DFT results

| crystal | space group | theory | result |
|---|---|---|---|
| Li3TaS4 | P63mc | r2SCAN | shear elastic modulus 8 GPa; E-modulus 22 GPa |
| Pd2PtS6 | P21/c | r²SCAN+rVV10 | volume 19.2 Å³/atom |
| Ag2BaF4 | P4/mmm | r2SCAN | magnetic moment per atom 0.00 μB/atom |
| K2ReI6 | P21/c | PBE | magnetic moment per atom 0.00 μB/atom |
| MnFe2IrO8 | Imm2 | r2SCAN | volume 9.9 Å³/atom |
| Eu2O2(SO4) | C2/c | PBEsol | Hubbard-I f-to-conduction-band excitation energy 8.7 eV |
| ordered Ba0.5Sr0.5HfO3 | Pmma | r²SCAN+rVV10 | ρ 8.02 g/cc; E_compound − E_competing phases 12 meV per atom; crystal binding energy relative to isolated atoms 7.17 eV per atom |
| CaGa2Te4 | P4/nbm | r²SCAN+rVV10 | calculated minimum direct band gap 0.42 eV |